Computed values

| formula | space group | case | theory | remark | result |
|---|---|---|---|---|---|
| Ta-for-Zr substitution in a freestanding 1T-phase ZrS2 monolayer | - | - | HSE06 | a lower bound, as the guest's own compounds aren't counted; not checked against measurements | defect formation energy in the neutral charge state, Zr-rich limit, bulk bcc Ta as the Ta reservoir 2.34 eV; defect formation energy in the neutral charge state, S-rich limit, bulk bcc Ta as the Ta reservoir -2.96 eV |
| the gas-phase dissociative electron attachment e⁻ + CHCl → CCl⁻ + H | - | - | PBE0-D3(BJ)//ωB97X-D3(BJ) | not checked against measurements; a ground state's spin is unsure | thermochemical threshold at 0 K 1.95 eV |
| zinc telluride | F-43m | In substituting for Zn at the (111) coherent twin boundary, rotational twin, defect charge q = +1 | HSE06 on r2SCAN geometries | not checked against measurements | dopant segregation energy at the site closest to the fault plane, taken from the side of the polar fault with the lower dopant energy, negative values meaning segregation is favored -0.009 eV |
| amorphous indium gallium zinc oxide with an atomic ratio of In:Ga:Zn = 2:1:1 | - | O atom (bonded to 2 In and 1 Zn; to 2 In, 1 Ga and 1 Zn without the defect; 3.56 Å from the defect) at interstitial H (charge -1; as a hydroxyl; nearest metals Zn at 2.1 Å, Zn at 2.3 Å, Ga at 2.3 Å, In at 2.7 Å and In at 3.0 Å) | HSE06 on r2SCAN geometries | such values missed their lab check; a learned potential made the glass; it may ionize in a larger cell; metals trap two of the electrons, and in HSE06 such forms are almost never as stable as charge +1 | nuclear quadrupole coupling constant C_Q of ¹⁷O 4.22 MHz |
| the gas-phase dissociative electron attachment e⁻ + CrO2Cl(NH2) → CrOCl(NH2) + O⁻ | - | - | ωB97M-V//ωB97X-D3(BJ) | not checked against measurements; unsure, as CCSD(T) disagrees; the double hybrid and the other functionals disagree | thermochemical threshold at 0 K 2.44 eV |
| a-HfO2 with a surface OH coverage of 6.7 per nm² | - | (cyclopentadienyl)tris(dimethylamido)hafnium adsorbed on a full inhibitor layer of 2,2,6,6-tetramethyl-3,5-heptanedione (enol) (bound by Hthd + OH* → C11H19O2* + H2O; 1.7 per nm²), less one molecule per cell,, surface cell area 1.19 nm² | transition-state theory on rev-vdW-DF2//r2SCAN+rVV10 | not checked against measurements; one patch of a glass that a learned potential made; with estimated vibrations | Arrhenius activation energy for molecular desorption (250 °C) 0.80 eV; log10 of the molecular desorption rate constant in s⁻¹ at 150 °C 9.6; log10 of the molecular desorption rate constant in s⁻¹ at 250 °C 11.4; log10 of the molecular desorption rate constant in s⁻¹ at 350 °C 12.6 |
| boron nitride | F-43m | 1/2[1-10](110) slip | LDA on r2SCAN geometries | not checked against measurements | γ_us (normal relaxation only) 9015 mJ/m² |
| Mo substituting for one Al atom at a depth of 2.3 Å in Al-terminated θ-CuAl2(001) | - | - | BEEF-vdW on rescaled rev-vdW-DF2 geometries | the same calculation in rev-vdW-DF2 missed its lab check on pure metals | substitution energy of Mo for Al relative to bulk Mo and bulk Al 0.87 eV; E_seg (vs. equivalent site 4.7 Å deep, negative when this site is preferred) 0.25 eV |
| gas-phase dissociative electron attachment e⁻ + ScCl2(SMe) → ScCl(SMe)⁻ + Cl | - | - | r2SCAN-D4//ωB97X-D3(BJ) | not checked against measurements | thermochemical threshold at 0 K 4.13 eV |
| clean Cu(111) surface | - | methoxo(methyl)bis(methylcyclopentadienyl)hafnium adsorbed on a full inhibitor layer of ethanol (bound by EtOH → C2H5O* + ½ H2; 4.7 per nm²), lateral cell area 1.48 nm², under 10 Pa of gas | transition-state theory on rev-vdW-DF2//r2SCAN+rVV10 | not checked against measurements; with estimated vibrations | log10 of the equilibrium fractional coverage by the intact molecule at 250 °C, ignoring reactions -10.5 |
| gaseous Ti(NMe2)3 | - | name: tris(dimethylamido)titanium | ωB97M-V//ωB97X-D3(BJ) | a ground state's spin is unsure | contribution of titanium 3d atomic orbitals to the molecular orbital holding the excess electron in the relaxed anion 74 %; contribution of titanium 4s atomic orbitals to the molecular orbital holding the excess electron in the relaxed anion 13 %; share of the attached electron's orbital in the relaxed anion not accounted for by the isolated atoms' occupied shells 7 %; rms radius of the anion orbital holding the extra electron after geometry relaxation 1.6 Å |
| bare α-Al2O3(0001) | - | ordered monolayer of the carboxylic acid C13H23F3O2 (R-COOH → RCOO* + H*, R = 12,12,12-trifluorododecyl, H* on a surface anion), 3.83 molecules per nm², 3 per cell | r2SCAN+rVV10 on rev-vdW-DF2 geometries | not checked against measurements; includes a rearrangement of the surface; a surface atom has sunk, which raises the work function, and another form may be as low | ΔE_rxn per molecule (vs uncoated surface + gas, negative if favourable) -3.46 eV |
| gaseous Ta(NEtMe)3 | - | name: tris(ethylmethylamido)tantalum | B2GP-PLYP-D3(BJ)//ωB97X-D3(BJ) | not checked against measurements | ionization energy without geometry relaxation 4.92 eV; adiabatic IP 4.69 eV |
| 6.25% Ce-substituted polar orthorhombic ZrO2 (Pca21) with layer-by-layer dopant filling of adjacent cation planes normal to b | - | fully relaxed Zr30Ce2O64 supercell | r2SCAN | not checked against measurements | bulk modulus (Voigt–Reuss–Hill average) 202 GPa; G_H 102 GPa |
| the reaction cyclo[C(CH3)(NCH3)N(CH3)Si]* → SiN(C(CH3)(NCH3))(CH3)* on Ru(10-11) | - | - | harmonic transition-state theory on r2SCAN+rVV10//rev-vdW-DF2 | the same calculation in rev-vdW-DF2 missed its lab check on barriers; a pose with a barely broken bond is lower; DFT didn't follow the whole path | log₁₀ of the forward rate constant k_f (s⁻¹) at 200 °C 7.0; log₁₀ of the forward rate constant k_f (s⁻¹) at 300 °C 8.0; log₁₀ of the forward rate constant k_f (s⁻¹) at 400 °C 8.6 |
| amorphous InGaZnO4 (cooled at 270 K/ps) | - | O atom (bonded to 1 In, 1 Ga and 1 Zn at 1.84 to 2.10 Å), defect-free, quenched sample 3 | r2SCAN | such values missed their lab check; a learned potential made the glass; the sign means little, as η is near 1 | nuclear quadrupole coupling constant C_Q of ¹⁷O -4.10 MHz; EFG tensor asymmetry 0.98 |